With r2SCAN, we obtain for tetragonal CoNdSb₂ (No. 129) (remark: 4f moments left out) a magnetic moment per atom of 0.0 μB per atom.
Calculations on triclinic ordered Mg₀.₂₅Cd₀.₇₅SiAs₂ (No. 1) with HSEsol yield a magnetic moment per atom of 0.0 μB per atom.
Calculations on orthorhombic Cd₂Ac (No. 74) with r2SCAN yield an E_hull (compound itself excluded from the hull) of -44 meV atom⁻¹ and a D(EF) of 0.94 per eV per atom.
Calculations on monoclinic SbAsTe₃ (No. 11) with r²SCAN+rVV10 yield an incompressibility of 30 GPa.
Calculations on tetragonal Al₆Cu₂Ni (No. 139) with r2SCAN yield a formation energy from the elements of -0.3 eV per atom.
With r²SCAN+rVV10, we obtain for the (141) facet of orthorhombic Al₂InSb₃ (No. 44) a surface energy per unit area of 0.8 J m-2.
With r²SCAN+rVV10, we obtain for the (0001) surface of MoB2S4 (R-3m) an ionization potential of 5.5 eV.
Calculations on the (0001) facet of trigonal NbSc₂C₂Se (No. 164) with r2SCAN yield a surface energy per unit area of 1.3 J m-2.